Computed values

At the DFT-r2SCAN level, Fe₂ThP₂ (P3₂21, No. 154) shows a net magnetic moment μ of 0.00 Bohr magnetons per atom.
At the r2SCAN+rVV10 level, Au₂CaSi₂ (I4/mmm, No. 139) shows a net magnetic moment μ of 0.00 Bohr magnetons per atom.
According to r2SCAN+rVV10, BeMgTeS (R3m, No. 160) has a net magnetic moment μ of 0.00 Bohr magnetons per atom.
According to DFT-HSE06, Pd₆Tl₃K₄Se₁₂I (R3, No. 146) has a net magnetic moment μ of 0.00 Bohr magnetons per atom.